{"formula": "Tl3ErBr6", "sg": "C2", "xc": "HSE06", "remark": "4f levels left out", "computed minimum direct energy gap [eV]": 4.03}
{"formula": "FeNiPt3", "sg": "C2/c", "xc": "r2SCAN", "average QTAIM charge of Fe [e]": 0.94, "average QTAIM charge of Ni [e]": 0.38, "average QTAIM charge of Pt [e]": -0.44}
{"formula": "tetragonal BeLi2SiTe4", "sg": "I-4", "xc": "r2SCAN+rVV10", "formation energy [eV atom⁻¹]": -0.59}
{"formula": "tetragonal RuCoSc2", "sg": "P4/mmm", "xc": "r2SCAN", "K_0 [GPa]": 119}
{"formula": "triclinic C10H12ClCuNO4", "sg": "P-1", "xc": "r2SCAN+rVV10", "mean N Bader volume [Å3]": 13.4, "mean H Bader volume [Å3]": 6.1, "mean Cu Bader volume [Å3]": 9.3, "mean C Bader volume [Å3]": 9.0, "mean O Bader volume [Å3]": 15.2, "mean Cl Bader volume [Å3]": 29.6}
{"formula": "orthorhombic RbBCl3", "sg": "Pnnm", "xc": "r2SCAN+rVV10", "number of 4p electrons per rubidium atom in filled states": 6.0, "centre of gravity of the occupied Rb 4p states with respect to the top of the valence band [eV]": -9.43, "number of 2p electrons per boron atom in filled states": 2.2, "number of 3p electrons per chlorine atom in filled states": 5.4, "centre of gravity of the occupied Cl 3p states with respect to the top of the valence band [eV]": -2.53}
{"formula": "LiAlMo2O8", "sg": "P-1", "xc": "r2SCAN", "elastic constant C24 [GPa]": -7.2, "elastic constant C25 [GPa]": 2.5, "elastic constant C26 [GPa]": -19.2, "elastic constant C34 [GPa]": 5.7, "elastic constant C35 [GPa]": 20.1, "elastic constant C36 [GPa]": -16.2}
{"formula": "orthorhombic SnCd2K4Ge", "sg": "Amm2", "xc": "r2SCAN shifted to the HSE06 gap", "refractive index along the a axis at 589 nm": 3.99, "b-axis refractive index at 589 nm": 2.47, "refractive index n_c at 589 nm": 4.41}
{"formula": "trigonal ThP2O6F2", "sg": "P-3m1", "xc": "r2SCAN+rVV10", "energy separation between the two highest valence bands [eV]": 0.44}
{"formula": "tetragonal AlGaCu2La", "sg": "I-4m2", "xc": "r2SCAN", "g(E_F) [per eV per atom]": 0.54}
{"formula": "monoclinic NpLa2Li3S6", "sg": "C2/m", "xc": "r2SCAN", "separation of the two highest valence bands in the VBM spin channel [eV]": 0.00}
{"formula": "triclinic IrAgCa2O6", "sg": "P1", "xc": "r2SCAN", "volume per atom [Å^3/atom]": 12.9}